DFT results

crystal, space group, case, method, result
HgCd3SeTe3, P3m1, -, PET-OMAD-S+D3(BJ) (machine-learned potential), lowest ω_opt(Γ) (< 0 if imaginary) 12.95 cm⁻¹
Mo₂SSe₂Te, R3m, -1.2% biaxial strain in the (0001) plane, LC-ωPBE, computed Eg (direct) 4.549 eV
AuIn₂Sn, Pm, on the lattice of AuAgIn2, r2SCAN+SOC, computed bandgap 0.00 eV
BaGeMn, P4/nmm, "-3% biaxial strain in the (100) plane, other dimensions held", PBEsol, computed bandgap 0.00 eV
S₄SeSn, P2/m, at 8 GPa, rVV10, V/N 19.7 A^3/atom
CuO₂Y, C2/m, -, LDA, V/N 14.7 A^3/atom
Al₇As₂Sb₅, R3m, -, rVV10, hole conductivity effective mass (directional harmonic mean) 0.193 m₀
Ti2SiGe3, Cm, -, PBEsol, formation energy per atom -0.39 eV/atom